Computed values

We ran ωB97M-V/SMD//B3LYP-D4 on Si-O bond breaking by HF2⁻(aq) in SiO2 modeled as a Si(OSiH3)F2-OSiH3 cluster (1 further explicit water, etchant at 1 mol/L, associative path) (remark: this method missed its lab check; with so few waters the separated reactants lie too high, so the etchant seems too reactive) and found that its electronic energy of the reactant complex relative to the separated reactants is -43.6 kJ/mol, its electronic energy of the first transition state relative to the separated reactants (Si-F forms) is -46.2 kJ/mol, its electronic energy of the first intermediate relative to the separated reactants (adduct) is -69.4 kJ/mol, its electronic energy of the second transition state relative to the separated reactants (Si-O forms) is -44.4 kJ/mol, its electronic energy of the second intermediate relative to the separated reactants (adduct) is -55.2 kJ/mol and its electronic energy of the third transition state relative to the separated reactants (Si-O breaks and 2 H transfers) is -37.0 kJ/mol. When an O atom (bonded to 1 In and 2 Ga; 3.84 Å from the defect) at an O vacancy holding one H (charge -1; as H on metal; the missing O was bonded to 1 In and 2 Ga; nearest metals Ga at 1.5 Å, In at 1.6 Å, Ga at 2.3 Å, Ga at 3.3 Å and In at 3.4 Å) in amorphous In-Ga oxide (In:Ga = 1:2) is calculated with HSE06 on r²SCAN geometries (remark: such values missed their lab check; a learned potential made the glass; metals trap two of the electrons, and in HSE06 such forms are almost never as stable as charge +1), the quadrupole coupling C_Q of ¹⁷O is 6.58 MHz. When Ag dissolved in tetragonal iridium(IV) oxide in P42/mnm, tetragonal (rich limits set by the pure elements or spontaneous vacancies, ignoring other compounds) is calculated with PBEsol on r²SCAN geometries (remark: the same calculation in r2SCAN missed its lab check; this route is in doubt), the equilibrium activation energy of diffusion by Ir vacancies, from its most stable site (Ir-rich) is 7.49 eV and the equilibrium activation energy of diffusion by Ir vacancies, from its most stable site (O-rich) is 4.83 eV. When a polar Pca2_1 HfO2(001) slab between the (110) faces of two molybdenum electrodes shorted together (8 cation planes thick, bcc Mo strained to fit the film, abrupt single-domain model, polarization counted from cubic fluorite, with 1/2 O removed for each outermost cation at its top interface, polarized away from the top interface, planes counted from the interface that the polarization points away from) is calculated with r²SCAN+rVV10 (remark: not checked against measurements), the density of states at the Fermi level in cation plane 7 is 0.0079 per eV per cation and the density of states at the Fermi level in cation plane 8 is 0.20 per eV per cation.